DFT results

r2SCAN meta-GGA predicts that SrMg2AsP (P-3m1) (2 + 2 superlattice) has an electron effective mass of 0.41 electron masses.
HSE06 hybrid DFT predicts that Ra₂NaO₆Br (No. 225) (-1.5% biaxial strain parallel to (001)) has a lowest optical phonon at the zone centre (negative if imaginary) of 90.13 cm⁻¹.
HSEsol predicts that Sc6Al2NO (Fm-3m) has a bulk modulus of 119 GPa.
BEEF-vdW gives In₃Ta (No. 139) a lowest optical phonon at the zone centre (negative if imaginary) of 71.16 cm⁻¹.
r2SCAN meta-GGA gives Cd4Cu (I4/mmm) a theoretical band gap of 0.00 eV.
optB88-vdW+SOC gives Nb3Mn2Fe (P4/mmm) a magnetic moment of 0.11 μB per atom.
r2SCAN meta-GGA predicts that RbIF₂ (No. 194) has a theoretical band gap of 2.55 eV.
DFT (PBEsol) predicts that Fe3In (Pm-3m) has a density of states within about 0.2 eV of the Fermi level of 0.492 states/eV per atom, a mean Fermi velocity of 3.124 10⁵ m/s, a spin polarisation near the Fermi level of -53.65 %, a shear modulus (Hill average) of 66.68 GPa, a Young's modulus (Hill average) of 177.1 GPa and an elastic constant C11 of 206.9 GPa.